{"compound": "tetragonal Au2SbSc", "space_group": "I4/mmm", "method": "PET-MAD-S 1.6 (machine-learned potential)", "modulus of rigidity (Hill average) [GPa]": 19.29, "aggregate Young's modulus Y (VRH) [GPa]": 54.60, "second-order elastic constant C11 [GPa]": 129.6, "second-order elastic constant C12 [GPa]": 95.24, "second-order elastic constant C13 [GPa]": 87.52, "second-order elastic constant C33 [GPa]": 170.5}